Compound, System, Functional, Remark, "Standard deviation of the full EPR spectrum due to In, Ga and H hyperfine splittings [mT]", "Overall ESR hyperfine broadening from In, Ga and H nuclei (standard deviation σ, single dominant nucleus excluded) [mT]", Participation ratio (PR) of the spin density as a fraction of a roughly 170-atom cell
amorphous InGaZnO4 (a-InGaZnO4), "O vacancy (charge +1; the missing O was bonded to 1 Ga and 2 Zn; nearest metals Ga at 1.7 Å, Zn at 2.1 Å, Zn at 2.4 Å, Ga at 3.2 Å and Ga at 3.4 Å)", LAK on r²SCAN geometries, not checked against measurements; a learned potential made the glass; it may ionize in a larger cell; this form is never the stable one in HSE06, 90.1, 26.8, 0.038